Calculated properties

With r²SCAN, we obtain for NaPbScF6 (No. 163) a ⟨q_Bader⟩(Na) of 0.90 e, a ⟨q_Bader⟩(Pb) of 1.66 e, a ⟨q_Bader⟩(Sc) of 2.24 e and a ⟨q_Bader⟩(F) of -0.80 e.
With r²SCAN, we obtain for Sc3Zn8Al (No. 160) a ⟨q_Bader⟩(Sc) of 1.44 e, a ⟨q_Bader⟩(Zn) of -0.57 e and a ⟨q_Bader⟩(Al) of 0.23 e.
With r²SCAN, we obtain for Pt7CuBi2Sb2 (No. 139) a ⟨q_Bader⟩(Pt) of -0.49 e, a ⟨q_Bader⟩(Cu) of 0.51 e, a ⟨q_Bader⟩(Bi) of 0.68 e and a ⟨q_Bader⟩(Sb) of 0.78 e.
With r²SCAN, we obtain for Mg3Rh2PtZn3 (No. 189) a ⟨q_Bader⟩(Mg) of 1.58 e, a ⟨q_Bader⟩(Rh) of -1.28 e, a ⟨q_Bader⟩(Pt) of -2.03 e and a ⟨q_Bader⟩(Zn) of -0.05 e.
Calculations on SrMg2SnGe (I4mm) with r²SCAN yield a ⟨q_Bader⟩(Sr) of 1.39 e, a ⟨q_Bader⟩(Mg) of 1.48 e, a ⟨q_Bader⟩(Sn) of -2.12 e and a ⟨q_Bader⟩(Ge) of -2.24 e.
Calculations on CsGdW2O8 (No. 164) with r²SCAN yield a ⟨q_Bader⟩(Cs) of 0.91 e, a ⟨q_Bader⟩(Gd) of 2.29 e, a ⟨q_Bader⟩(W) of 2.95 e and a ⟨q_Bader⟩(O) of -1.14 e.
With r²SCAN, we obtain for MoCoPt6 (No. 12) a ⟨q_Bader⟩(Mo) of 1.31 e, a ⟨q_Bader⟩(Co) of 0.73 e and a ⟨q_Bader⟩(Pt) of -0.34 e.
With r²SCAN, we obtain for Ba2Sr5B4S13 (No. 15) a ⟨q_Bader⟩(Ba) of 1.52 e, a ⟨q_Bader⟩(Sr) of 1.56 e, a ⟨q_Bader⟩(B) of 1.73 e and a ⟨q_Bader⟩(S) of -1.37 e.
With r²SCAN, we obtain for CaMg2CrN4 (No. 31) a ⟨q_Bader⟩(Ca) of 1.50 e, a ⟨q_Bader⟩(Mg) of 1.70 e, a ⟨q_Bader⟩(Cr) of 1.85 e and a ⟨q_Bader⟩(N) of -1.69 e.
With r²SCAN, we obtain for BaBi2O5 (No. 63) a ⟨q_Bader⟩(Ba) of 1.63 e, a ⟨q_Bader⟩(Bi) of 2.18 e and a ⟨q_Bader⟩(O) of -1.20 e.
With r2SCAN+rVV10, we obtain for Ba6SeS3Br2 (C2/m) a ⟨q_Bader⟩(Ba) of 1.33 e, a ⟨q_Bader⟩(Se) of -1.53 e, a ⟨q_Bader⟩(S) of -1.55 e and a ⟨q_Bader⟩(Br) of -0.91 e.
With r²SCAN, we obtain for V4Ir5Ga (P4/mmm) a ⟨q_Bader⟩(V) of 1.23 e, a ⟨q_Bader⟩(Ir) of -1.13 e and a ⟨q_Bader⟩(Ga) of 0.74 e.
With r²SCAN, we obtain for CoTi5N6 (No. 12) a ⟨q_Bader⟩(Co) of 1.00 e, a ⟨q_Bader⟩(Ti) of 1.91 e and a ⟨q_Bader⟩(N) of -1.75 e.
With r²SCAN, we obtain for BiP5O14 (No. 62) a ⟨q_Bader⟩(Bi) of 2.33 e, a ⟨q_Bader⟩(P) of 3.88 e and a ⟨q_Bader⟩(O) of -1.55 e.
Calculations on TaRhPd (I4mm) with r²SCAN yield a ⟨q_Bader⟩(Ta) of 1.54 e, a ⟨q_Bader⟩(Rh) of -0.82 e and a ⟨q_Bader⟩(Pd) of -0.72 e.
Calculations on ordered W0.25Mo0.75TeSe (No. 156) with r2SCAN+rVV10 yield a ⟨q_Bader⟩(W) of 0.69 e, a ⟨q_Bader⟩(Mo) of 0.94 e, a ⟨q_Bader⟩(Te) of -0.32 e and a ⟨q_Bader⟩(Se) of -0.56 e.
Calculations on K2TlSeS (No. 11) with r2SCAN+rVV10 yield a ⟨q_Bader⟩(K) of 0.81 e, a ⟨q_Bader⟩(Tl) of 0.48 e, a ⟨q_Bader⟩(Se) of -0.88 e and a ⟨q_Bader⟩(S) of -1.22 e.
Calculations on Sr2MnMoO6 (I4/m) with r2SCAN+U yield a ⟨q_Bader⟩(Sr) of 1.63 e, a ⟨q_Bader⟩(Mn) of 1.83 e, a ⟨q_Bader⟩(Mo) of 2.64 e and a ⟨q_Bader⟩(O) of -1.29 e.
With r²SCAN, we obtain for BaAg2S2 (No. 164) a ⟨q_Bader⟩(Ag) of 0.36 e, a ⟨q_Bader⟩(Ba) of 1.43 e and a ⟨q_Bader⟩(S) of -1.07 e.
Calculations on Mn2Co2RhPtAl2 (P-4m2) with r²SCAN yield a ⟨q_Bader⟩(Mn) of 0.72 e, a ⟨q_Bader⟩(Co) of -0.54 e, a ⟨q_Bader⟩(Rh) of -1.97 e, a ⟨q_Bader⟩(Pt) of -2.29 e and a ⟨q_Bader⟩(Al) of 1.95 e.
With r²SCAN, we obtain for La3Pd4Cu4 (Immm) a ⟨q_Bader⟩(La) of 1.51 e, a ⟨q_Bader⟩(Pd) of -0.78 e and a ⟨q_Bader⟩(Cu) of -0.36 e.
Calculations on ZrPoS (No. 156) with r2SCAN+rVV10 yield a ⟨q_Bader⟩(Zr) of 1.87 e, a ⟨q_Bader⟩(Po) of -0.68 e and a ⟨q_Bader⟩(S) of -1.19 e.
Calculations on LaNi3Al9 (No. 155) with r²SCAN yield a ⟨q_Bader⟩(La) of 1.19 e, a ⟨q_Bader⟩(Ni) of -3.39 e and a ⟨q_Bader⟩(Al) of 1.07 e.
With r²SCAN, we obtain for YCu2GaGe (No. 129) a ⟨q_Bader⟩(Y) of 1.73 e, a ⟨q_Bader⟩(Cu) of -0.44 e, a ⟨q_Bader⟩(Ga) of -0.12 e and a ⟨q_Bader⟩(Ge) of -0.72 e.
Calculations on Pt12AgSn3 (P4/mmm) with r²SCAN yield a ⟨q_Bader⟩(Pt) of -0.34 e, a ⟨q_Bader⟩(Ag) of 0.31 e and a ⟨q_Bader⟩(Sn) of 1.25 e.
With r2SCAN+U+rVV10, we obtain for FeWO4Cl (No. 129) a ⟨q_Bader⟩(Fe) of 1.96 e, a ⟨q_Bader⟩(W) of 3.08 e, a ⟨q_Bader⟩(O) of -1.10 e and a ⟨q_Bader⟩(Cl) of -0.64 e.
Calculations on Ra2InRuO6 (No. 225) with r²SCAN yield a ⟨q_Bader⟩(Ra) of 1.63 e, a ⟨q_Bader⟩(In) of 1.99 e, a ⟨q_Bader⟩(Ru) of 2.09 e and a ⟨q_Bader⟩(O) of -1.22 e.
Calculations on Hf2MoAl (No. 123) with r²SCAN yield a ⟨q_Bader⟩(Hf) of 1.01 e, a ⟨q_Bader⟩(Mo) of -1.25 e and a ⟨q_Bader⟩(Al) of -0.77 e.
With r²SCAN, we obtain for Ba3AgBi2O9 (No. 164) a ⟨q_Bader⟩(Ag) of 1.22 e, a ⟨q_Bader⟩(Ba) of 1.61 e, a ⟨q_Bader⟩(Bi) of 2.42 e and a ⟨q_Bader⟩(O) of -1.21 e.
With r²SCAN, we obtain for MoFe4Rh (No. 216) a ⟨q_Bader⟩(Mo) of 0.63 e, a ⟨q_Bader⟩(Fe) of 0.01 e and a ⟨q_Bader⟩(Rh) of -0.66 e.
Calculations on Hf6AuSn2 (No. 189) with r²SCAN yield a ⟨q_Bader⟩(Hf) of 1.00 e, a ⟨q_Bader⟩(Au) of -2.47 e and a ⟨q_Bader⟩(Sn) of -1.77 e.
With r²SCAN, we obtain for Y5Ag (No. 123) a ⟨q_Bader⟩(Ag) of -1.75 e.